Calculated properties

thortveitite-type In₂Ge₂O₇ [C2/m, monoclinic], (110) slab by r²SCAN → surface energy 1.0 J/m2
In6MoO12 [R-3] by HSE06 with spin-orbit coupling where it matters, over all directions → electron effective mass 4.26 m_e